CoCl₂ (cobaltous chloride) (P3̄m1, #164) by rev-vdW-DF2 → largest atomic spin magnetic moment 2.481 μB [observed: CoCl2 (rhombohedral, R-3m): ordered moment 3.1 μB (for Co, neutron diffraction)]
Na₂IrO₃ (sodium iridate) (C2/m, #12), substitutional aluminum impurity at the iridium site, 16.7% Al doping by LDA → largest atomic spin magnetic moment 0.367 μB
TiSrLiH₆ (F4̄3m, #216) by r2SCAN → largest atomic spin magnetic moment 0.523 μB
V₂CrTiO₈ (C2/m, #12) by LDA → largest atomic spin magnetic moment 2.202 μB